{"formula": "Ru(0001) fully covered with fcc-site H", "case": "S atom (in a molecule with no bond to the surface; bonded to H and C) of intact adsorbed PhSH, surface concentration Γ = 0.99 nm⁻²", "xc": "r2SCAN+rVV10", "bond length S-H [Å]": 1.34, "bond length S-C [Å]": 1.76, "height above the adsorbate-free surface's top heavy atom [Å]": 3.6}